First-principles data

The band of the O-H stretch of OH bonded to Si (one mode per cell) at the reacting site after the step O-HfCl3* + glycol → O-HfCl2(OCH2CH2OH)* + HCl (earlier: HfCl4 binds at O-H and loses Cl as HCl) on (101) surface of α-cristobalite SiO₂ with 4.9 Q³ silanols/nm² (cell area 1.6 nm²) was studied in rev-vdW-DF2 (remark: the product may have lower forms), where its average length of the bonds undergoing the stretching vibration equals 0.973 Å.